DFT results

Calculations on an ordered monolayer of the phosphonic acid C8H19O3P (R-PO(OH)2 → RPO3H* + ½ H2, R = octyl) on bare Nb(110) (3.72 molecules per nm², 2 per cell) with optB88-vdW on rev-vdW-DF2 geometries (remark: not checked against measurements; noisy by about 0.05 eV) yield a work function of the unfunctionalized surface of 4.71 eV.